intermetallic Hf<sub>2</sub>ZrRh (P4/mmm) | DFT (r2SCAN) | formation energy -0.46 eV per atom
ordered Sn<sub>0.25</sub>Si<sub>0.375</sub>Ge<sub>0.375</sub> (Cm) | PET-OMat-S (machine-learned potential) | formation energy 0.07 eV per atom
intermetallic TaPd<sub>2</sub> (I4/mmm) | hybrid DFT (HSE06) | formation energy -0.60 eV per atom
lanthanum zinc germanide La<sub>3</sub>Zn<sub>2</sub>Ge (Cmmm) | PBEsol+D3(BJ) (remark: doubtful: it includes the strain energy of another functional's geometry) | formation energy -0.44 eV per atom
calcium lanthanum oxide Ca<sub>2</sub>LaO<sub>3</sub> (P-3m1) | SCAN+rVV10 (remark: doubtful: it includes the strain energy of another functional's geometry) | formation energy -3.23 eV per atom
As<sub>2</sub>Te<sub>5</sub> (Fdd2) | SCAN+rVV10 | formation energy 0.13 eV per atom
strontium gold germanide Sr<sub>2</sub>Au<sub>3</sub>Ge (R-3m) | optB88-vdW | formation energy -0.60 eV per atom
Ta<sub>6</sub>CN<sub>2</sub> (P-31m) | MS-PBEl | formation energy -0.74 eV per atom
intermetallic Sc<sub>3</sub>NiIn<sub>2</sub> (P4/mmm) | DFT (PBEsol) | formation energy -0.51 eV per atom
In2AlAs3 (Cm) | optPBE-vdW | formation energy -0.06 eV per atom
GaSiP (R3m) | WC (remark: doubtful: it includes the strain energy of another functional's geometry) | formation energy -0.24 eV per atom
zirconium gallium nitride Zr<sub>2</sub>GaN (R3m) | DFT (r2SCAN) | formation energy -1.25 eV per atom
calcium iridium hydride Ca<sub>2</sub>IrH<sub>5</sub> (I4mm) | DFT (PBEsol) | formation energy -0.67 eV per atom
intermetallic Ti<sub>2</sub>AuZn (I4/mmm) | hybrid DFT (HSE06) | formation energy -0.25 eV per atom
intermetallic Ti<sub>2</sub>NbRhAl<sub>4</sub> (Pmmm) | DFT (r2SCAN) | formation energy -0.57 eV per atom
Ba6CoNi2Ge3 (Cm) | PET-OMat-S (machine-learned potential) | formation energy -0.30 eV per atom